Calculated properties

Within PBEsol, NaAsF$_{6}$ in Fm$\bar{3}$m is found to have a ρ of 2.592 g/cm3, a mean nearest-neighbour (NN) spacing of 1.836 Å, a length of lattice vector a of 8.158 Å and a mean distance d$_{avg}$ of the 6 nearest atoms from the As site of 1.768 Å.

AlBP$_{2}$ in P$\bar{3}$m1 was studied in PBE+D3(BJ), where its ρ equals 2.760 g/cm3, its mean nearest-neighbour (NN) spacing equals 2.090 Å, its length of lattice vector a equals 3.251 Å, its c-axis lattice parameter equals 13.11 Å and its mean distance d$_{avg}$ of the 3 nearest atoms from the P site equals 2.135 Å.

Experiment gives CsI (Pm-3m) a density of 4.525 g/cm³ (CsCl structure) and a = 4.562 Å (CsCl structure, x-ray diffraction). Within PBE, cubic CsI is found to have a ρ of 4.256 g/cm3, a mean nearest-neighbour (NN) spacing of 4.038 Å, a length of lattice vector a of 4.663 Å and a mean distance d$_{avg}$ of the 8 nearest atoms from the Cs site of 4.038 Å.

Within PBEsol, BiPb2TaO6 in Pmm2 is found to have a ρ of 8.952 g/cm3, a mean nearest-neighbour (NN) spacing of 2.080 Å, a length of lattice vector a of 3.903 Å, a b of 7.929 Å, a c-axis lattice parameter of 5.396 Å and a mean distance d$_{avg}$ of the 6 nearest atoms from the Bi site of 2.421 Å.

A15 V3Ge in Pm-3n (-3% biaxial strain in the (001) plane) was studied in LDA, where its ρ equals 7.584 g/cm3, its mean nearest-neighbour (NN) spacing equals 2.313 Å, its minimum first-shell coordination distance d$_{min}$ of Ge equals 2.557 Å, its maximum distance from Ge to its first-shell neighbors equals 2.638 Å and its ε$_{zz}$ (z normal to the (001) plane) equals 3.359 %.

Measurements on CuAl (body-centered orthorhombic) find a density of 5.13 g/cm³. Within PBE, CuAl in Pm$\bar{3}$m is found to have a ρ of 5.596 g/cm3, a mean nearest-neighbour (NN) spacing of 2.594 Å, a length of lattice vector a of 2.995 Å and a mean distance d$_{avg}$ of the 8 nearest atoms from the Cu site of 2.594 Å.

Al$_{2}$GaAs$_{3}$ in Imm2 was studied in PBEsol, where its ρ equals 4.219 g/cm3, its mean nearest-neighbour (NN) spacing equals 2.456 Å, its length of lattice vector a equals 4.014 Å, its b equals 12.04 Å, its c-axis lattice parameter equals 5.674 Å and its mean distance d$_{avg}$ of the 4 nearest atoms from the Al site equals 2.459 Å.

CdSiN$_{2}$ in R3m was studied in PBE, where its ρ equals 5.575 g/cm3, its mean nearest-neighbour (NN) spacing equals 1.846 Å, its length of lattice vector a equals 3.169 Å, its c-axis lattice parameter equals 17.31 Å and its mean distance d$_{avg}$ of the 4 nearest atoms from the Cd site equals 2.210 Å.